First-principles data

A vacancy of O next to a vacancy of Zr in HfZrO4 [Pc] (on the O site with 2 Hf + 2 Zr neighbours at a mean 2.19 Å, net spin 0 μB at charge +2 and 1 μB at charge +1, in a metastable form at charge +1) was studied in DFT-r2SCAN (remark: a lower electronic state was found; one vibration describes it poorly; from an extrapolated curve; such values missed their lab check), where its Huang–Rhys factor in charge state +1, starting from the geometry of charge state +2 equals 120.